Computed values

Within MACE-MPA-0 (machine-learned potential), Na2SO (P31m) is found to have a heat of formation of -1.12 eV atom⁻¹.
the Fe-Co-Pt compound Fe$_{6}$CoPt$_{5}$ (#123) (in the Fe$_{6}$CoNi$_{5}$ lattice) was studied in PBE, where its total magnetic moment per atom equals 1.38 Bohr magnetons per atom.
Within rev-vdW-DF2, WSTe (#187) (remark: doubtful: the gap is so narrow that the bands may be crossed or inverted) is found to have a calculated smallest direct gap of 0.170 eV.
Within HSEsol, GeSi$_{11}$ (#115) is found to have a calculated smallest direct gap of 1.185 eV.